Calculated properties

DFT (PBEsol) gives the magnesium vanadium oxide Mg$_{2}$V$_{2}$O$_{7}$ (C2/m) (-0.5% biaxial strain in the (100) plane) (remark: without LO-TO splitting) a highest optical phonon frequency at Γ of 916 1/cm.
r2SCAN meta-GGA predicts that the zirconium titanium bismuth antimonide Zr$_{3}$TiBi$_{2}$Sb$_{2}$ (P3m1) (remark: without LO-TO splitting) has a highest optical phonon frequency at Γ of 234 1/cm.
DFT-LDA predicts that CaNi$_{3}$Al$_{2}$ intermetallic (P6/mmm) (at 8 GPa) (remark: without LO-TO splitting) has a highest optical phonon frequency at Γ of 446 1/cm.
DFT-LDA predicts that S$_{5}$SeZr$_{3}$ (R3) (remark: without LO-TO splitting) has a highest optical phonon frequency at Γ of 328 1/cm.